We ran r2SCAN on a (110)-oriented surface of tetragonal NiMgLi8 (P4mm, #99) and found that its WF is 3.23 eV. We ran PBEsol on a (130)-oriented surface of orthorhombic ZrGeSi (Cmcm, #63) and found that its WF is 4.16 eV.